formula  system  theory  remark  result
germanium (Ge)  F_i–V_Ge center, at the measured lattice, charge -1, spin 1, about Cs symmetry, nucleus: Ge with 3 Ge at 2.45 to 2.50 Å and 1 F at 2.74 Å, with the most spin, mean of 2 alike  HSE06  the ground state is unsure; probably depends on the cell's size  Voronoi spin population of the atom 0.326 electrons; s-orbital spin population in the atom's PAW sphere 0.067 electrons; p-orbital spin population in the atom's PAW sphere 0.140 electrons
4H-silicon carbide  Sc_Si–Mg_Si center, 4H polytype, charge -1, spin 1, on the hexagonal site of Si and the quasi-cubic site of Si, about C1 symmetry, nucleus: Si with 4 C at 1.80 to 1.89 Å, 1.8 Å from the atom with the most spin  HSE06  the ground state is unsure  Voronoi spin population of the atom 0.005 electrons; s-orbital spin population in the atom's PAW sphere -0.003 electrons; p-orbital spin population in the atom's PAW sphere -0.009 electrons; d-projected spin magnetization within the atom's PAW sphere 0.011 electrons